DFT results

| Crystal | Case | Functional | Remark | Result |
|---|---|---|---|---|
| gas-phase reaction SiH3(hfac) → SiH3 + hfac | hfac: hexafluoroacetylacetonato | CCSD(T)//PBE0-D3(BJ) | not checked against measurements | bond dissociation enthalpy at 298 K 404.7 kJ/mol |
| the gas-phase reaction P(OH)2 → P(OH) + OH | - | ωB97M-V//PBE0-D3(BJ) | not checked against measurements | bond dissociation enthalpy at 298 K 404.5 kJ/mol; ΔG (298 K, 1 bar) 365 kJ/mol; ΔG (500 K, 1 bar) 337 kJ/mol; ΔG (700 K, 1 bar) 311 kJ/mol |
| gas-phase reaction HfCl3(NH2) → HfCl2(NH2) + Cl | - | PBE0-D3(BJ) | not checked against measurements | bond dissociation enthalpy at 298 K 502.3 kJ/mol; ΔS$_{rxn}$ at 298 K and 1 bar 124 J/(mol K) |
| gas-phase reaction InCl2(OSiMe3) → InCl2 + OSiMe3 | - | ωB97M(2)//PBE0-D3(BJ) | not checked against measurements | bond dissociation enthalpy at 298 K 369.1 kJ/mol |